Q: What does r2SCAN meta-GGA give for the (010) surface of W2Mo (space group Cmcm) (13.3 Å film)?
A: The surface energy is 3.3 J/m².

Task: estimate the BLYP result for the (001) facet of AlSr2O4 (space group I4/mmm) (12.4 Å thin film) (remark: doubtful: it includes the strain energy of another functional's geometry).
Answer: surface energy 0.6 J/m²